Computed values

Q: What does HSE06 give for NbWMoSe6 [P3m1] (on the lattice of NbWMoS6)?
A: The mean density of states in a window of roughly ±0.2 eV centred on E$_F$ is 0.228 states/eV per atom.

Q: What does r2SCAN+SOC give for TaPt3 [Fm-3m]?
A: The heat of formation is -0.4 eV per atom.

Task: estimate the HSE06 result for Sn$_4$CSi$_3$ [Amm2].
Answer: mean density of states in a window of roughly ±0.2 eV centred on E$_F$ 0.039 states/eV per atom

Q: What does r2SCAN give for Ti4Ni2Si3Ge [Amm2] (on the lattice of Ti4Pd2Si3Ge)?
A: The mean density of states in a window of roughly ±0.2 eV centred on E$_F$ is 0.518 states/eV per atom.